We ran PET-OMAD-S (machine-learned potential) on monoclinic Mg₃HgSSe₃ (Pm) and found that its V/N is 26 Å3/atom.